formula	symmetry	system	functional	remark	result
KO5PSn	Pna21, No. 33	Sn-on-K antisite defect (Sn_K), Wyckoff site 4a, x = 0.13, y = 0.78, z = 0.26	HSE06 hybrid DFT	further charges may be stable	transition level above valence band (+3/+2) 0.13 eV; transition level below conduction band (+3/+2) 5.06 eV; transition level above valence band (+2/+1) 0.66 eV; transition level below conduction band (+2/+1) 4.53 eV
CuSbTe3	P21/m, No. 11	-	r²SCAN+rVV10	-	layer work function 4.32 eV; layer thickness between outermost nuclei 3.31 Å; layer spacing in the crystal 6.05 Å; shortest contact between layers 3.45 Å